Formula; Symmetry; Method; Calculated band gap [eV]; experimental value
BiAuO2; P6_3/mmc, #194; HSE06 hybrid DFT; 1.8; -
Rb2ZnSnTe4; I-4; HSE06 hybrid DFT; 2.0; -
AlB2-type HfB2; -; r²SCAN+rVV10; 0.0; band gap 0 eV (a metal, no gap)
Sr3Ga2O6; R-3; r2SCAN meta-GGA; 3.5; -
CaAg24Mg7F48; P-1; HSE06 hybrid DFT; 1.6; -
AgIn3P2Te2; Cm, #8; HSE06 hybrid DFT; 0.1; -
K2NiF4-type K2ZnF4; -; DD-r²SCANH with spin-orbit coupling; 10.7; -
Hf2ON2; P1, #1; HSE06 hybrid DFT; 3.1; -